{"compound": "1,2,4-triazole adsorbed on bare Co(0001)", "system": "molecular adsorption, coverage 1.19 nm⁻²", "method": "r²SCAN+rVV10", "minimum N-Co distance between adsorbate N and surface Co [Å]": 2.01, "maximum adsorption-induced C–N bond length change [Å]": -0.013, "maximum adsorption-induced N–H bond length change [Å]": 0.013, "largest change in N–N bond distance upon adsorption [Å]": 0.004}